Simulation summary

We ran LAK on r²SCAN geometries on an In atom (bonded to 6 O at 2.13 to 2.38 Å) in amorphous InGaZnO4 of low density (5.53 g/cm³) (defect-free, quenched sample 7) (remark: such values missed their lab check, which had only other elements; a learned potential made the glass) and found that its ¹¹⁵In NMR quadrupolar coupling parameter C_Q is 150 MHz.